{"formula": "bare Pt(111)", "case": "reaction C2H3O2* → C2H2O + HO* at a full inhibitor layer of acetic acid (bound by AcOH → C2H3O2* + ½ H2; 7.2 per nm²), 1.67 nm² cell", "xc": "transition-state theory on rev-vdW-DF2//r2SCAN+rVV10", "remark": "r2SCAN+rVV10 missed its lab check on layers' densities and losses; a higher saddle may lie on the way; faster ways of decomposing weren't searched; other bonds change too; the product can fall back, so it assumes a further step that takes 1 s; the products may lie far above their lowest places; the saddle may be that of another motion; with estimated vibrations", "log10 of the site-normalized net reaction rate in s⁻¹ at 150 °C, with competing channels neglected": -25.0, "log10 of the site-normalized net reaction rate in s⁻¹ at 250 °C, with competing channels neglected": -17.9, "log10 of the site-normalized net reaction rate in s⁻¹ at 350 °C, with competing channels neglected": -14.8, "log10 of the site-normalized net reaction rate in s⁻¹ at 450 °C, with competing channels neglected": -12.7}
{"formula": "H-terminated Si(100)-(2×1), one H per surface dimer atom", "case": "reaction Si-H* + Hf(OiPr)4 → Si-OiPr* + HfH(OiPr)3 (Hf(OiPr)4 = tetraisopropoxohafnium), at a gas pressure of 10 Pa, in a 2.36 nm² simulation cell", "xc": "transition-state theory on optB88-vdW//r2SCAN+rVV10", "remark": "r2SCAN+rVV10 missed its lab check on sticking probabilities", "log10 of the site-normalized net reaction rate in s⁻¹ at 150 °C, with competing channels neglected": -3.6, "log10 of the site-normalized net reaction rate in s⁻¹ at 250 °C, with competing channels neglected": -3.5, "log10 of the site-normalized net reaction rate in s⁻¹ at 350 °C, with competing channels neglected": -3.5, "log10 of the site-normalized net reaction rate in s⁻¹ at 450 °C, with competing channels neglected": -3.5}
{"formula": "methylated amorphous SiO2 with 2.8 × 10¹⁴ Si-CH3/cm² and 1.4 × 10¹⁴ OH/cm² (SiOCH model)", "case": "reaction O-[C3H9Si]* + SiH(NMe2)3 → O-SiH(NMe2)2* + [C3H9Si]NMe2 (SiH(NMe2)3 = tris(dimethylamino)silane) at a full inhibitor layer of (dimethylamino)trimethylsilane (bound by SiMe3(NMe2) + H* → SiC3H9* + C2H7N; 0.7 per nm²), at a gas pressure of 10 Pa, in a 1.45 nm² simulation cell", "xc": "transition-state theory on rev-vdW-DF2//r2SCAN+rVV10", "remark": "not checked against measurements; from a constrained structure, not a true saddle; one patch of a glass that a learned potential made; the slab may have a lower form; with estimated vibrations", "log10 of the site-normalized net reaction rate in s⁻¹ at 150 °C, with competing channels neglected": -19.4, "log10 of the site-normalized net reaction rate in s⁻¹ at 250 °C, with competing channels neglected": -16.3, "log10 of the site-normalized net reaction rate in s⁻¹ at 350 °C, with competing channels neglected": -14.2}
{"formula": "clean Cu(111) surface", "case": "reaction [C4H10Si]H* + Ru(EtCp)2 → [C4H10Si]Ru(EtCp)* + EtCpH (Ru(EtCp)2 = bis(ethylcyclopentadienyl)ruthenium) at a full inhibitor layer of butylsilane (bound by SiH3(nBu) → SiC4H11* + ½ H2; 6.1 per nm²), less one molecule per cell,, at a gas pressure of 10 Pa, in a 1.48 nm² simulation cell", "xc": "transition-state theory on rev-vdW-DF2//r2SCAN+rVV10", "remark": "not checked against measurements; from a constrained structure, not a true saddle; its electronic state is in doubt; the final products' energy is unknown; with estimated vibrations", "log10 of the site-normalized net reaction rate in s⁻¹ at 150 °C, with competing channels neglected": -64.6, "log10 of the site-normalized net reaction rate in s⁻¹ at 250 °C, with competing channels neglected": -52.4, "log10 of the site-normalized net reaction rate in s⁻¹ at 350 °C, with competing channels neglected": -44.0}
{"formula": "bare Ru(0001)", "case": "reaction Ru(acac)3 → Ru(acac)2* + acac* (Ru(acac)3 = tris(acetylacetonato)ruthenium) at a full inhibitor layer of aniline (bound by aniline → C6H6N* + ½ H2; 1.9 per nm²), 1.57 nm² cell, gas at 10 Pa", "xc": "transition-state theory on rev-vdW-DF2//r2SCAN+rVV10", "remark": "not checked against measurements; an unconfirmed saddle; its electronic state is in doubt; the product can fall back, so it assumes a further step that takes 1 s; with estimated vibrations", "log10 of the site-normalized net reaction rate in s⁻¹ at 150 °C, with competing channels neglected": -18.9, "log10 of the site-normalized net reaction rate in s⁻¹ at 250 °C, with competing channels neglected": -18.9, "log10 of the site-normalized net reaction rate in s⁻¹ at 350 °C, with competing channels neglected": -18.8}
{"formula": "amorphous HfO2 with 6.7 OH per nm²", "case": "reaction Hf(NMe2)4 → HfC8H24N4(H)* (in which the surface's O-H bond parts, with what it took from the surface in brackets; Hf(NMe2)4 = tetrakis(dimethylamido)hafnium) at a full inhibitor layer of octylphosphonic acid (bound by OctPO3H2 + OH* → PC8H17O3* + H* + H2O; 5.0 per nm²), less one molecule per cell,, 1.19 nm² cell, gas at 10 Pa", "xc": "transition-state theory on optB88-vdW//r2SCAN+rVV10", "remark": "not checked against measurements; from a constrained structure, not a true saddle; one patch of a glass that a learned potential made; the final products' energy is unknown; the reference layer relaxed to a lower form; with estimated vibrations", "log10 of the site-normalized net reaction rate in s⁻¹ at 150 °C, with competing channels neglected": -38.8, "log10 of the site-normalized net reaction rate in s⁻¹ at 250 °C, with competing channels neglected": -32.4, "log10 of the site-normalized net reaction rate in s⁻¹ at 350 °C, with competing channels neglected": -28.1}
{"formula": "clean W(110) surface", "case": "reaction C3H7Si* → C3H7* + Si* at a full inhibitor layer of trichloro(propyl)silane (bound by Si(nPr)Cl3 → SiC3H7* + 3 Cl*; 1.3 per nm²), A = 1.48 nm² per cell", "xc": "transition-state theory on r2SCAN+rVV10", "remark": "this method missed its lab check on layers' densities and losses; the product can fall back, so it assumes a further step that takes 1 s; the products may lie far above their lowest places; with estimated vibrations", "log10 of the site-normalized net reaction rate in s⁻¹ at 150 °C, with competing channels neglected": -14.6, "log10 of the site-normalized net reaction rate in s⁻¹ at 250 °C, with competing channels neglected": -11.8, "log10 of the site-normalized net reaction rate in s⁻¹ at 350 °C, with competing channels neglected": -10.0, "log10 of the site-normalized net reaction rate in s⁻¹ at 450 °C, with competing channels neglected": -8.6}
{"formula": "TiN(111), with a full layer of O in the places of the next N, and H on one O in three", "case": "reaction O-H* + Hf(MeCp)2Me(OMe) → O-Hf(MeCp)2(OMe)* + CH4 (Hf(MeCp)2Me(OMe) = methoxo(methyl)bis(methylcyclopentadienyl)hafnium), 1.62 nm² cell, gas at 10 Pa", "xc": "transition-state theory on r2SCAN+rVV10", "remark": "this method missed its lab check on sticking probabilities; a lower path may exist", "log10 of the site-normalized net reaction rate in s⁻¹ at 150 °C, with competing channels neglected": -0.3, "log10 of the site-normalized net reaction rate in s⁻¹ at 250 °C, with competing channels neglected": -0.9, "log10 of the site-normalized net reaction rate in s⁻¹ at 350 °C, with competing channels neglected": -1.4, "log10 of the site-normalized net reaction rate in s⁻¹ at 450 °C, with competing channels neglected": -1.6}
{"formula": "amorphous MoO3 surface bearing 4.1 OH groups per square nanometer, a model of the native oxide on Mo metal", "case": "reaction O-H* + Ru(EtCp)(NC4H4) → O-Ru(EtCp)* + pyrrole (Ru(EtCp)(NC4H4) = (ethylcyclopentadienyl)(pyrrolyl)ruthenium), at a gas pressure of 10 Pa, in a 1.46 nm² simulation cell", "xc": "transition-state theory on HSE06-D3(BJ)//r2SCAN+rVV10", "remark": "r2SCAN+rVV10 missed its lab check on sticking probabilities; an upper limit; from a constrained structure, not a true saddle; one patch of a glass that a learned potential made; with estimated vibrations", "log10 of the site-normalized net reaction rate in s⁻¹ at 150 °C, with competing channels neglected": 0.3, "log10 of the site-normalized net reaction rate in s⁻¹ at 250 °C, with competing channels neglected": 0.7, "log10 of the site-normalized net reaction rate in s⁻¹ at 350 °C, with competing channels neglected": 0.3, "log10 of the site-normalized net reaction rate in s⁻¹ at 450 °C, with competing channels neglected": 0.1}
{"formula": "clean Mo(110) surface", "case": "reaction C8H17S* → C8H17* + S* at a full inhibitor layer of 1-octanethiol (bound by OctSH → C8H17S* + ½ H2; 5.9 per nm²), A = 1.54 nm² per cell", "xc": "transition-state theory on r2SCAN+rVV10", "remark": "this method missed its lab check on layers' densities and losses; the product can fall back, so it assumes a further step that takes 1 s; the products may lie far above their lowest places; with estimated vibrations", "log10 of the site-normalized net reaction rate in s⁻¹ at 150 °C, with competing channels neglected": -2.1, "log10 of the site-normalized net reaction rate in s⁻¹ at 250 °C, with competing channels neglected": -1.7, "log10 of the site-normalized net reaction rate in s⁻¹ at 350 °C, with competing channels neglected": -1.4, "log10 of the site-normalized net reaction rate in s⁻¹ at 450 °C, with competing channels neglected": -1.3}
{"formula": "4H-SiC(0001), with one OH on each top Si atom", "case": "reaction O-H* + Hf(MeCp)2Me(OMe) → O-Hf(MeCp)2(OMe)* + CH4 (Hf(MeCp)2Me(OMe) = methoxo(methyl)bis(methylcyclopentadienyl)hafnium), 0.98 nm² cell, gas at 10 Pa", "xc": "transition-state theory on optB88-vdW//r2SCAN+rVV10", "remark": "r2SCAN+rVV10 missed its lab check on sticking probabilities; on the hexagonally stacked one of this polytype's two terraces; the saddle may be that of another motion", "log10 of the site-normalized net reaction rate in s⁻¹ at 150 °C, with competing channels neglected": -6.8, "log10 of the site-normalized net reaction rate in s⁻¹ at 250 °C, with competing channels neglected": -6.4, "log10 of the site-normalized net reaction rate in s⁻¹ at 350 °C, with competing channels neglected": -6.1, "log10 of the site-normalized net reaction rate in s⁻¹ at 450 °C, with competing channels neglected": -5.8}
{"formula": "β-Si3N4(0001) (surface groups per nm²: 6.0 Si-H, 6.0 NH)", "case": "reaction Si-H* + Ru(tmm)(CO)3 → Si-Ru(CO)3(tmm·H)* (Ru(tmm)(CO)3 = tricarbonyl(trimethylenemethane)ruthenium), at a gas pressure of 10 Pa, in a 1.50 nm² simulation cell", "xc": "transition-state theory on optB88-vdW//r2SCAN+rVV10", "remark": "r2SCAN+rVV10 missed its lab check on sticking probabilities; from a constrained structure, not a true saddle; the product can fall back, so it assumes a further step that takes 1 s; with estimated vibrations", "log10 of the site-normalized net reaction rate in s⁻¹ at 150 °C, with competing channels neglected": -17.6, "log10 of the site-normalized net reaction rate in s⁻¹ at 250 °C, with competing channels neglected": -17.0, "log10 of the site-normalized net reaction rate in s⁻¹ at 350 °C, with competing channels neglected": -16.6, "log10 of the site-normalized net reaction rate in s⁻¹ at 450 °C, with competing channels neglected": -16.3}
{"formula": "hydroxylated rutile SnO2(110), with 4.7 terminal OH and 4.7 bridging OH per nm²", "case": "reaction O-H* + Hf(NMe2)4 → O-Hf(NMe2)3* + HNMe2 (Hf(NMe2)4 = tetrakis(dimethylamido)hafnium), 1.29 nm² cell, gas at 10 Pa", "xc": "transition-state theory on rev-vdW-DF2//r2SCAN+rVV10", "remark": "this method missed its lab check on sticking probabilities; a lower, reacted state exists; an electron probably moves on adsorption; an upper limit; includes a surface proton's move; no saddle was found; sensitive to the slab's thickness", "log10 of the site-normalized net reaction rate in s⁻¹ at 150 °C, with competing channels neglected": 4.1, "log10 of the site-normalized net reaction rate in s⁻¹ at 250 °C, with competing channels neglected": 4.1, "log10 of the site-normalized net reaction rate in s⁻¹ at 350 °C, with competing channels neglected": 4.0, "log10 of the site-normalized net reaction rate in s⁻¹ at 450 °C, with competing channels neglected": 4.0}
{"formula": "clean Co(0001) surface", "case": "reaction Ru(acac)3 → C15H20O6Ru* + H* (by C-H scission; Ru(acac)3 = tris(acetylacetonato)ruthenium), at a gas pressure of 10 Pa, in a 1.47 nm² simulation cell", "xc": "transition-state theory on r2SCAN+rVV10", "remark": "this method missed its lab check on sticking probabilities; a higher saddle may lie on the way; assumes that the H is carried off; crowded by its periodic images; the adsorbed molecule has a nearly broken bond; with estimated vibrations", "log10 of the site-normalized net reaction rate in s⁻¹ at 150 °C, with competing channels neglected": -1.1, "log10 of the site-normalized net reaction rate in s⁻¹ at 250 °C, with competing channels neglected": 1.3, "log10 of the site-normalized net reaction rate in s⁻¹ at 350 °C, with competing channels neglected": 2.9, "log10 of the site-normalized net reaction rate in s⁻¹ at 450 °C, with competing channels neglected": 3.8}
{"formula": "clean Rh(111) surface", "case": "reaction Ru(tmm)(CO)3 → C7H5O3Ru* + H* (by C-H scission; Ru(tmm)(CO)3 = tricarbonyl(trimethylenemethane)ruthenium) at a full inhibitor layer of aniline (bound by aniline → C6H6N* + ½ H2; 3.0 per nm²), less one molecule per cell,, at a gas pressure of 10 Pa, in a 0.99 nm² simulation cell", "xc": "transition-state theory on rev-vdW-DF2//r2SCAN+rVV10", "remark": "not checked against measurements; assumes that the H is carried off; its electronic state is in doubt; r2SCAN+rVV10's magnetism here may be an artefact; with estimated vibrations", "log10 of the site-normalized net reaction rate in s⁻¹ at 150 °C, with competing channels neglected": -2.0, "log10 of the site-normalized net reaction rate in s⁻¹ at 250 °C, with competing channels neglected": -2.1, "log10 of the site-normalized net reaction rate in s⁻¹ at 350 °C, with competing channels neglected": -2.1}
{"formula": "hydroxylated monoclinic ZrO2(-111), with 4.5 bridging OH per nm²", "case": "reaction Zr(NMe2)4 → Zr(NMe2)3* + NMe2* (Zr(NMe2)4 = tetrakis(dimethylamido)zirconium) at a full inhibitor layer of butanethiol (bound by BuSH + OH* → C4H9S* + H2O; 3.0 per nm²), less one molecule per cell,, 1.33 nm² cell, gas at 10 Pa", "xc": "transition-state theory on rev-vdW-DF2//r2SCAN+rVV10", "remark": "not checked against measurements; a lower path may exist; from a constrained structure, not a true saddle; in the adsorbed product the ligand only bridges to the surface; the product can fall back, so it assumes a further step that takes 1 s; the rate leaves out the wait in a deeper state, so may be far too fast; the top may be a constrained point on the way into the layer; the top of the way in, as none of the reaction's own was located; with estimated vibrations", "log10 of the site-normalized net reaction rate in s⁻¹ at 150 °C, with competing channels neglected": -4.2, "log10 of the site-normalized net reaction rate in s⁻¹ at 250 °C, with competing channels neglected": -7.5, "log10 of the site-normalized net reaction rate in s⁻¹ at 350 °C, with competing channels neglected": -9.7}